We ran DFT-HSE06 on Co on Y's site in cubic Y2O3 [Ia-3] (on the Y site with 6 O neighbours at a mean 2.28 Å, net spin 3 μB at charge -1 and 2 μB at charge -2, in a metastable form at charge -1) (remark: such energies were too low in their lab check) and found that its vertical electron photoionization energy of the defect in charge state -2 is 2.19 eV.
We ran DFT-HSE06 on a defect pair of a nitrogen vacancy and an arsenic dopant on a nitrogen site (V_{N}–As_{N}) in GaN (total magnetic moment 1 μB for q = 0 and 0 μB for q = -1) (remark: such energies were too low in their lab check) and found that its vertical electron photoionization energy of the defect in charge state -1 is 1.11 eV and its vertical emission energy for radiative capture of a hole by the defect in charge state -1 is 2.10 eV.
We ran DD-r²SCAN on a defect pair of an indium vacancy and a nitrogen dopant on an oxygen site (V_{In}–N_{O}) in cubic In2O3 (In sublattice position coordinated by 6 O atoms, mean separation 2.19 Å, total spin magnetization 1 μB (charge state +3), 0 μB (charge state +2)) (remark: it has rearranged away from the named sites; one charge is never the lowest (negative U); the same atoms are lower as another defect; the host also self-traps holes; such values missed their lab check) and found that its vertical optical ionization energy, hole to the valence band, initial charge state +3 is 2.00 eV.
When Pb on Ga's site in β-Ga2O3 [C2/m] (on the Ga site with 6 O neighbours at a mean 2.00 Å, net spin 0 μB at charge +1 and 1 μB at charge 0) is calculated with HISS (remark: one charge is never the lowest (negative U); such values missed their lab check), the vertical electron photoionization energy of the defect in charge state 0 is 2.64 eV.
When Mn on Sn's site in rutile SnO2 [P42/mnm] (net spin 3 μB at charge 0 and 4 μB at charge -1) is calculated with DFT-HSE06 (remark: such energies were too low in their lab check), the vertical electron photoionization energy of the defect in charge state -1 is 1.58 eV and the vertical emission energy for radiative capture of a hole by the defect in charge state -1 is 1.28 eV.
We ran DFT-HSE06 on Ge on Si's site next to Ti on Si's site in 4H-SiC [P63mc] (on the hexagonal site of Si and the quasi-cubic site of Si, net spin 0 μB at charge 0 and 1 μB at charge -1) (remark: the pair isn't bound at some charges; such energies were too low in their lab check) and found that its vertical electron photoionization energy of the defect in charge state -1 is 0.54 eV and its vertical emission energy for radiative capture of a hole by the defect in charge state -1 is 2.60 eV.
We ran DD-r²SCAN on N on O's site in monoclinic ZrO2 [P21/c] (on the O site with 3 Zr neighbours at a mean 2.09 Å, net spin 0 μB at charge +3 and 1 μB at charge +2, in a metastable form at charge +2) (remark: one charge is never the lowest (negative U); the spin is unsure; a lower electronic state was found; the host also self-traps holes; such values missed their lab check) and found that its vertical optical ionization energy, hole to the valence band, initial charge state +3 is 5.61 eV.
When a hydrogen interstitial defect (H_{i}) in c-BN (M_tot = 1 μ_B at q = 0, M_tot = 0 μ_B at q = -1, metastable state at q = -1) is calculated with DFT-HSE06 (remark: such energies were too low in their lab check), the vertical electron photoionization energy of the defect in charge state -1 is 1.71 eV and the vertical emission energy for radiative capture of a hole by the defect in charge state -1 is 4.08 eV.
We ran DD-r²SCAN on an aluminum vacancy (V_{Al}) in θ-Al2O3 [C2/m] (Al sublattice position coordinated by 4 O atoms, mean separation 1.77 Å, total spin magnetization 2 μB (charge state +1), 3 μB (charge state 0)) (remark: the spin is unsure; such values missed their lab check) and found that its vertical electron photoionization energy of the defect in charge state 0 is 8.59 eV and its vertical emission energy for radiative capture of a hole by the defect in charge state 0 is 0.06 eV.
When Ti on Hf's site next to interstitial Li in monoclinic HfO2 [P21/c] (net spin 1 μB at charge +2 and 0 μB at charge +1) is calculated with DD-r²SCAN (remark: the same atoms are lower as another defect; the host also self-traps holes; such values missed their lab check), the vertical optical ionization energy, hole to the valence band, initial charge state +2 is 2.09 eV.
When a defect pair of an oxygen vacancy and a germanium dopant on a silicon site (V_{O}–Ge_{Si}) in alpha-quartz SiO2 [P3221] (total magnetic moment 0 μB for q = 0 and 1 μB for q = -1) is calculated with DD-r²SCAN (remark: the same atoms are lower as another defect; such values missed their lab check), the vertical electron photoionization energy of the defect in charge state -1 is 3.93 eV and the vertical emission energy for radiative capture of a hole by the defect in charge state -1 is 6.65 eV.
We ran DFT-HSE06 on a phosphorus dopant on an aluminum site (P_{Al}) in AlN (total magnetic moment 0 μB for q = 0 and 1 μB for q = -1) (remark: one charge is never the lowest (negative U); such energies were too low in their lab check) and found that its vertical electron photoionization energy of the defect in charge state -1 is 2.64 eV and its vertical emission energy for radiative capture of a hole by the defect in charge state -1 is 2.95 eV.